Simulation summary

## a-Si₃N₄ surface bearing 4.3 NH₂ groups and 4.3 NH groups per nm², (2,4-dimethylpentadienyl)(ethylcyclopentadienyl)ruthenium adsorbed on a full inhibitor layer of acetylacetone (enol) (bound by Hacac + NH2* → C5H7O2* + NH3; 3.4 per nm²), less one molecule per cell,, 1.16 nm² cell
r2SCAN+rVV10 results
remark: crowded by its periodic images; one patch of a glass that a learned potential made; the slab has a lower form
shortest distance from the molecule's H to an inhibitor's O: 2.40 Å
precursor Ru height above the top non-hydrogen atom of the undisturbed layer: 1.1 Å
Q_Bader(adsorbate): 0.02 e

## amorphous SiO2 with 4.1 OH per nm², tetrakis(dimethylamido)hafnium adsorbed on a full inhibitor layer of butylphosphonic acid (bound by BuPO3H2 + OH* → PC4H10O3* + H2O; 3.4 per nm²), 1.45 nm² cell
r2SCAN+rVV10 results
remark: one patch of a glass that a learned potential made; the slab has a lower form
shortest distance from the molecule's H to an inhibitor's O: 2.46 Å
precursor Hf height above the top non-hydrogen atom of the undisturbed layer: 0.3 Å
Q_Bader(adsorbate): 0.02 e